BaSbP (Cmmm), at 4.5 GPa | GGA-PBEsol | atomic volume: 27 A^3/atom